Ba1 O8 V3 (space group P-1)
functional: r²SCAN+U
hole effective mass m_h* at 11° from [010]: 7.9 m₀
m_h* (23° from c*): 13 m₀
effective mass of holes at 44° to the a-axis: 26 m₀